crystal, system, method, remark, core-level Ta 4f7/2 binding-energy shift (relative to the substrate's own line) [eV]
"distorted, bare (100) slab of cubic TaN", "surface Ta atom (bonded to H and 5 N; 0.5 Å below the adsorbate-free surface's top heavy atom) beside reacted HF (split into F (on Ta) and H (on Ta)), adsorbate coverage of 0.65 per nm²", PBEsol ΔSCF on r²SCAN+rVV10 geometries, "its lab check passed, but had no case like this; the thin slab distorts; the surface is metastable, as it has a lower form; the slab is probably too thin, so it may be 0.4 eV off; other products may be lower", -0.36